When a Ga atom (bonded to 4 O; 3.32 Å from the defect) at an O vacancy (charge +2; the missing O was bonded to 1 In, 1 Ga and 1 Zn; nearest metals Ga at 2.0 Å, Zn at 2.1 Å, In at 2.3 Å, Ga at 2.6 Å and Ga at 3.3 Å) in low-density a-InGaZnO$_4$ model with ρ = 5.53 g·cm⁻³ is calculated with DFT (r2SCAN) (remark: such values missed their lab check; a learned potential made the glass; includes a lasting rearrangement of the glass), the C_Q (e²qQ/h) of ⁷¹Ga is 26.3 MHz and the EFG asymmetry parameter η is 0.11.